DFT results

Task: estimate the HSE06 ΔSCF on r2SCAN geometries result for an O atom (neighbours Zn at 2.00 Å (which has 4 O), Zn at 2.05 Å (4 O), In at 2.11 Å (6 O), In at 2.15 Å (5 O)) in InGaZnO4 in a low-density amorphous state at 4.75 g/cm³ (no defects, quench #6) (remark: not checked against measurements; a learned potential made the glass).
Answer: O 1s core-level binding energy shift relative to the O average in the defect-free film -0.26 eV